Calculated properties

B3LYP-D4/C-PCM with no outer waters predicts that aqueous [Ag(C5H7O2)(OH)]⁻ (linear, singlet, ligand bound by 1 C; ligand, in any protonation state: acetylacetonate) has a bond length from Ag to the ligand's C of 2.200 Å and a bond length from Ag to hydroxide of 2.100 Å.